Calculated properties

| Compound | Theory | Remark | 0 K thermochemical limit for the reaction [eV] |
|---|---|---|---|
| the gas-phase dissociative electron attachment e⁻ + SiH3(CH2Ph) → SiH2(CH2Ph) + H⁻ | CCSD(T)//ωB97X-D3(BJ) | not checked against measurements | 3.20 |